1. PtNiTe4 [P2/m]: r2SCAN+rVV10 bulk modulus B 56 GPa
2. AlHf4Ge7 [I-4m2]: r2SCAN meta-GGA optical reflectivity R at 450 nm 54 %, optical reflectivity R at 550 nm 57 %, optical reflectivity R at 633 nm 58 %, optical reflectivity R at 650 nm 59 %